RPBE run on 2H-WSe2, pair made of chlorine replacing selenium and oxygen replacing selenium (Cl_Se–O_Se), 2H polytype, lattice parameters from experiment, C3v defect in the +1 charge state finished: mean O–W distance (defect O to 3 W neighbours) = 2.077 Å, mean Cl–W distance (defect Cl to 3 W neighbours) = 2.499 Å